{"formula": "O2_i molecule in a-In-Ga-Zn-O at an In:Ga:Zn atomic ratio of 3:1:1", "case": "adjacent to a void, where the charge 0 state is a triplet O2 molecule with no metal bound to either O", "xc": "DD-PBE0", "remark": "a learned potential made the glass; not checked against measurements, and a related check on crystals missed; one site in one model", "(-2/0) CTL below the CBM [eV]": 0.33, "(-1/0) CTL below the CBM [eV]": 0.16, "(-2/-1) CTL below the CBM [eV]": 0.51}
{"formula": "tetragonal (P42/nmc) Hf0.5Zr0.5O2 with Co on 6.25% of the cation sites and compensating vacancies on 3.12% of the O sites", "case": "stress-free, one quasi-random Hf15Zr15Co2O62 cell", "xc": "r2SCAN+rVV10", "effective CN of O": 3.4, "average first-shell bond length of O [angstrom]": 2.140}
{"formula": "amorphous SiO2 with 4.1 OH/nm²", "case": "reaction O-[C5H15N2Si]* + Hf(NMe2)4 → O-Hf(NMe2)3* + [C5H15N2Si]NMe2 (Hf(NMe2)4 = tetrakis(dimethylamido)hafnium) at a full inhibitor layer of tris(dimethylamino)(methyl)silane (bound by SiMe(NMe2)3 + H* → SiC5H15N2* + C2H7N; 1.4 per nm²), less one molecule per cell,, A = 1.45 nm² per cell", "xc": "rev-vdW-DF2//r2SCAN+rVV10", "remark": "not checked against measurements; one patch of a glass that a learned potential made; the slab has a lower form", "transition-state energy referenced to the reactants at infinite separation [eV]": 0.74, "activation barrier from the adsorbed state [eV]": 1.87, "energy of the adsorbed products relative to the separated reactants [eV]": -0.04, "ΔEr for non-interacting reactants going to non-interacting products [eV]": -0.10}
{"formula": "NiSi", "sg": "Pnma", "case": "Si migration by the vacancy mechanism, self-diffusion, axes b < a < c, rich limits set by the pure elements or spontaneous vacancies, ignoring other compounds", "xc": "optB86b-vdW on r2SCAN geometries", "remark": "the same calculation in r2SCAN missed its lab check; diffusion in real samples may be far faster", "Ea for diffusion, equilibrium cv, Ni-rich [eV]": 2.15, "Ea for diffusion, equilibrium cv, Si-rich [eV]": 3.13}
{"formula": "fluorinated wurtzite ZnO(0001), with 5.6 bridging F per nm², after adsorbing 7.4 HF per nm²", "case": "removal of one surface atom as ZnF2(g), 1.08 nm² cell", "xc": "RPBE//r2SCAN+rVV10", "remark": "not checked against measurements; a rebuilt layer, which a real surface needn't reach; an upper bound; the polar slab has an unscreened field", "removal energy at the easiest site found, with any ligands taken from the surface [eV]": 1.47}
{"formula": "Ru(0001), with a quarter layer of O in hcp hollows (2×2)", "case": "Ru atom (in C5H5Ru; bonded to 5 C, and to O and Ru of the surface) of the adsorbed product of the step RuCp2 → Ru(C5H5)* + C5H5*, coverage 0.99 per nm²", "xc": "r2SCAN ΔSCF on r2SCAN+rVV10 geometries", "remark": "not checked against measurements; the product may have lower forms; less sure for a transition metal in a compound", "core-level Ru 3d5/2 binding-energy shift (relative to Ru bonded to 10 C in gaseous RuCp2, after adding the adsorbate-free surface's work function) [eV]": -0.83, "initial-state part of the Ru 3d5/2 shift (relative to Ru bonded to 10 C in gaseous RuCp2, after adding the adsorbate-free surface's work function) [eV]": 2.06, "final-state (screening) part of the Ru 3d5/2 shift (relative to Ru bonded to 10 C in gaseous RuCp2, after adding the adsorbate-free surface's work function) [eV]": -2.89}
{"formula": "surface-hydroxylated m-HfO2(-111) (2.3 OH_t and 2.3 OH_br per nm²)", "case": "C atom (bonded to 3 H and C) of intact adsorbed HexSH, surface coverage 0.76 nm⁻²", "xc": "HSE06 ΔSCF on r2SCAN+rVV10 geometries", "remark": "its lab check passed, but had no case like this", "binding energy Eb of the carbon 1s level with respect to the vacuum level of the surface without adsorbates (calibrated to one measured line) [eV]": 289.70}
{"formula": "tBuOH adsorbed on bare Ge(100), with buckled dimers (p(2×2))", "case": "coverage 0.78 per nm², intact", "xc": "r2SCAN+rVV10", "remark": "this method missed its lab check", "Ead (negative values indicate attraction to the surface) [eV]": -1.01}
{"formula": "the gas-phase reaction ZrF4(NH2Me) → ZrF4 + MeNH2", "xc": "ωB97M-V//PBE0-D3(BJ)", "remark": "not checked against measurements", "ΔH_diss(298 K) of the bond [kJ mol⁻¹]": 104.1, "free energy change ΔG for the reaction at 298 K, 1 bar [kJ mol⁻¹]": 62, "free energy change ΔG for the reaction at 500 K, 1 bar [kJ mol⁻¹]": 31, "free energy change ΔG for the reaction at 700 K, 1 bar [kJ mol⁻¹]": 1}
{"formula": "cubic boron phosphide", "case": "substitutional hydrogen impurity at the phosphorus site", "xc": "r2SCAN with HSE06 band edges", "(0/+1) CTL above the VBM [eV]": 0.70, "(0/+1) CTL below the CBM [eV]": 1.26, "(-1/0) CTL above the VBM [eV]": 1.41, "(-1/0) CTL below the CBM [eV]": 0.55}
{"formula": "alpha-Ta2C", "sg": "P-3m1", "xc": "r2SCAN + Boltzmann transport with electron-phonon scattering", "remark": "this method missed its lab check", "electron-phonon resistivity at 295 K along [100] [μΩ·cm]": 14.8, "phonon-limited electrical resistivity along c at 295 K [μΩ·cm]": 11.7, "resistivity due to phonon scattering at T = 295 K (1/σ_avg, with σ averaged over directions) [μΩ·cm]": 13.6, "electron mean free path at 295 K, ρλ/ρph [nm]": 16.1}
{"formula": "La2Ni2In", "sg": "P4/mbm", "case": "r2SCAN structure", "xc": "LAK", "ρ₀λ product along a (constant mean free path approximation) [×10⁻¹⁶ Ω m²]": 17.9, "ρ₀λ product along c (constant mean free path approximation) [×10⁻¹⁶ Ω m²]": 13.4, "ratio λ/⟨σ⟩ of mean free path to direction-averaged conductivity (constant λ) [×10⁻¹⁶ Ω m²]": 16.1}